r2SCAN+rVV10 gives an isolated slab with 8 metal-atom layers built from bulk P42/nmc HfO2 in the (112) orientation (indexed on a 3.6 × 3.6 × 5.2 Å cell, with 3 × (O replaced by 2 F) on each face per 36 Å² cell) (remark: not checked against measurements; it may have no barrier to the lower form; only metastable) a mean cation q_Bader (cation layer 7 from the higher-E_vac face) of 2.68 e and a mean cation q_Bader (cation layer 8 from the higher-E_vac face) of 2.73 e.
r2SCAN+rVV10 predicts that a free-standing (101) slab of polar orthorhombic (Pca21) Hf0.5Zr0.5O2 with 8 cation layers (polar axis c, Hf and Zr in alternate planes, at +1.5% biaxial strain, with 1 × (OH⁻ added on the positive face and H⁺ added on the negative face) per 38 Å² cell) (remark: not checked against measurements) has an avg. cation Bader charge, cation layer no. 7 from positive polar face of 2.67 e and an avg. cation Bader charge, cation layer no. 8 from positive polar face of 2.60 e.